DFT results

Formula, Symmetry, Functional, Remark, Result
orthorhombic Sr5CaGeO8, #71, DFT-PBEsol, -, GH 58.76 GPa; VRH-averaged elastic modulus E 147.0 GPa; maximum phonon frequency at Γ (simulation cell) 488.9 cm^-1; alloy formation enthalpy from the Fm-3m parent compounds Ca6GeO8 and Sr6GeO8 12.86 meV atom⁻¹; Poisson's ratio (Hill) 0.251; longitudinal acoustic velocity (polycrystalline average) 6.136 km/s
CaPtP, P63/mmc, PET-OMat-S (machine-learned potential), -, GH 35.33 GPa; VRH-averaged elastic modulus E 93.67 GPa; c11 186.0 GPa; c12 112.8 GPa; c13 46.94 GPa; c33 97.49 GPa
tetragonal TiAlC2, #123, PET-OMAD-S (machine-learned potential), -, GH 83.15 GPa; VRH-averaged elastic modulus E 225.0 GPa; c11 403.0 GPa; c12 208.2 GPa; c13 166.3 GPa; c33 410.4 GPa
Sr3Mg3N2Sb2, Fmmm, DFT-PBEsol, -, GH 47.53 GPa; VRH-averaged elastic modulus E 113.6 GPa; maximum phonon frequency at Γ (simulation cell) 408.8 cm^-1; Poisson's ratio (Hill) 0.195; longitudinal acoustic velocity (polycrystalline average) 5.204 km/s; polycrystalline shear wave velocity 3.203 km/s
orthorhombic HfNb2Mo3, #65, PET-OMat-S (machine-learned potential), -, GH 48.41 GPa; VRH-averaged elastic modulus E 133.7 GPa; Poisson's ratio (Hill) 0.381; longitudinal acoustic velocity (polycrystalline average) 4.918 km/s; polycrystalline shear wave velocity 2.160 km/s; Debye temperature from elastic wave velocities 280.2 K
cubic Ca2Ru, #225, PET-OMAD-S (machine-learned potential), -, GH 8.60 GPa; VRH-averaged elastic modulus E 24.29 GPa; c11 76.84 GPa; c12 30.21 GPa; c44 3.74 GPa; Poisson's ratio (Hill) 0.411
SrCa2SnO, P4/mmm, DFT (LDA), -, GH 49.88 GPa; VRH-averaged elastic modulus E 118.5 GPa; c11 120.6 GPa; c12 41.96 GPa; c13 26.92 GPa; c33 136.7 GPa
orthorhombic In2VAsO8, #38, PET-OMAD-S (machine-learned potential), -, GH 41.06 GPa; VRH-averaged elastic modulus E 104.7 GPa; maximum phonon frequency at Γ (simulation cell) 914.4 cm^-1; alloy formation enthalpy from the Cmcm parent compounds InVO4 and InAsO4 2.307 meV atom⁻¹; Poisson's ratio (Hill) 0.275; longitudinal acoustic velocity (polycrystalline average) 5.165 km/s
tetragonal Co2Pd5Pt, #139, EAM (force field), -, GH 68.22 GPa; VRH-averaged elastic modulus E 184.9 GPa; maximum phonon frequency at Γ (simulation cell) 247.7 cm^-1; Poisson's ratio (Hill) 0.355; longitudinal acoustic velocity (polycrystalline average) 4.899 km/s; polycrystalline shear wave velocity 2.321 km/s
triclinic K2I3Cl, #2, DFT-PBEsol, -, GH 3.71 GPa; VRH-averaged elastic modulus E 9.77 GPa; maximum phonon frequency at Γ (simulation cell) 223.5 cm^-1; Poisson's ratio (Hill) 0.317; longitudinal acoustic velocity (polycrystalline average) 2.099 km/s; polycrystalline shear wave velocity 1.087 km/s
Ti4Al3Ag, I4/mmm, EAM (force field), -, GH 21.83 GPa; VRH-averaged elastic modulus E 59.02 GPa; maximum phonon frequency at Γ (simulation cell) 283.9 cm^-1; alloy formation enthalpy from the P4/mmm parent compounds TiAl and TiAg -7.943 meV atom⁻¹; Poisson's ratio (Hill) 0.352; longitudinal acoustic velocity (polycrystalline average) 4.616 km/s
monoclinic BaSrSn2S4, #10, PET-OMat-S (machine-learned potential), -, GH 26.46 GPa; VRH-averaged elastic modulus E 67.45 GPa; Poisson's ratio (Hill) 0.275; longitudinal acoustic velocity (polycrystalline average) 4.429 km/s; polycrystalline shear wave velocity 2.469 km/s; Debye temperature from elastic wave velocities 268.8 K
tetragonal Ti5W3, #123, PET-OMAD-S (machine-learned potential), -, GH 21.15 GPa; VRH-averaged elastic modulus E 60.46 GPa; c11 185.4 GPa; c12 130.7 GPa; c13 128.1 GPa; c33 149.4 GPa
tetragonal TiFe3Al2, #123, PET-OMat-S (machine-learned potential), -, GH 85.73 GPa; VRH-averaged elastic modulus E 218.3 GPa; c11 244.5 GPa; c12 108.7 GPa; c13 120.2 GPa; c33 258.6 GPa
orthorhombic GaAl2As3, #36, GFN1-xTB (tight binding), -, GH 29.28 GPa; VRH-averaged elastic modulus E 76.08 GPa; Poisson's ratio (Hill) 0.299; empirically predicted hardness HV 4.421 GPa; longitudinal acoustic velocity (polycrystalline average) 4.875 km/s; polycrystalline shear wave velocity 2.609 km/s
trigonal ZnGa2GeO6, #164, MACE-MPA-0+D3(BJ) (machine-learned potential), -, GH 43.04 GPa; VRH-averaged elastic modulus E 109.8 GPa; c11 232.9 GPa; c12 116.7 GPa; c13 35.84 GPa; c33 67.64 GPa
tetragonal Sc2NbSi2, #127, SevenNet-l3i5 (machine-learned potential), -, GH 59.57 GPa; VRH-averaged elastic modulus E 154.2 GPa; c11 224.0 GPa; c12 107.1 GPa; c13 85.72 GPa; c33 149.8 GPa
monoclinic In4PAsSb2, #8, MACE-MPA-0 (machine-learned potential), -, GH 18.28 GPa; VRH-averaged elastic modulus E 48.45 GPa; Poisson's ratio (Hill) 0.326; empirically predicted hardness HV 2.760 GPa; longitudinal acoustic velocity (polycrystalline average) 3.671 km/s; polycrystalline shear wave velocity 1.867 km/s
rhombohedral VCo3Si4, #146, PET-OMat-S (machine-learned potential), -, GH 88.91 GPa; VRH-averaged elastic modulus E 230.0 GPa; c11 301.7 GPa; c12 110.9 GPa; c13 139.4 GPa; c33 287.3 GPa
orthorhombic Sr3CaO4, #65, PET-MAD-S 1.6 (machine-learned potential), -, GH 62.07 GPa; VRH-averaged elastic modulus E 152.3 GPa; Poisson's ratio (Hill) 0.227; longitudinal acoustic velocity (polycrystalline average) 6.151 km/s; polycrystalline shear wave velocity 3.657 km/s; Debye temperature from elastic wave velocities 474.4 K
tetragonal Zn2PdNi, #123, hybrid DFT (HSE06), -, GH 71.38 GPa; VRH-averaged elastic modulus E 184.6 GPa; c11 229.7 GPa; c12 89.49 GPa; c13 123.5 GPa; c33 203.3 GPa
Cs2LiRhCl6, P-3m1, vdW-DF3-opt2, -, GH 9.80 GPa; VRH-averaged elastic modulus E 25.05 GPa; c11 37.28 GPa; c12 12.51 GPa; c13 6.86 GPa
tetragonal HfPt2Au, #123, MACE-MPA-0 (machine-learned potential), -, GH 72.08 GPa; VRH-averaged elastic modulus E 194.9 GPa; c11 294.5 GPa; c12 180.8 GPa; c13 177.5 GPa; c33 316.9 GPa
NaFeO3, R-3c, DFT (r2SCAN), not the ground state, GH 69.21 GPa; VRH-averaged elastic modulus E 182.5 GPa; maximum local spin moment 2.384 μ_B; Poisson's ratio (Hill) 0.319; longitudinal acoustic velocity (polycrystalline average) 7.660 km/s